Calculated properties

clean CoSi2(111) with the surface stacking sequence Si/Co/Si, C atom (bonded to 2 O, and to Co of the surface) of intact adsorbed CO2, at a coverage of 0.91/nm²
functional: r2SCAN ΔSCF on r2SCAN+rVV10 geometries
remark: not checked against measurements
C 1s BE shift from C with 2 bonded O neighbors in CO2 vapor (WF of the adsorbate-free surface added): -5.72 eV
initial-state component of the C 1s XPS chemical shift with respect to C coordinated by 2 O in gaseous CO2, after addition of the adsorbate-free substrate's work function: -0.03 eV
C 1s binding-energy shift due to final-state effects, relative to carbon bonded to 2 oxygen atoms in gaseous CO2, after adding the work function of the surface without adsorbates: -5.69 eV

amorphous mixed oxide of indium, gallium and zinc in the atomic proportions 4:2:3, O atom (bonded to 2 In and 2 Zn; 3.62 Å from the defect) at interstitial H (charge -1; as a hydroxyl; nearest metals Zn at 2.4 Å, Zn at 2.6 Å, Ga at 2.7 Å, In at 2.8 Å and In at 2.8 Å)
functional: r2SCAN meta-GGA
remark: such values missed their lab check; a learned potential made the glass; metals trap two of the electrons, and in HSE06 such forms are almost never as stable as charge +1
NQCC C_Q for ¹⁷O: -2.00 MHz
electric field gradient asymmetry parameter: 0.77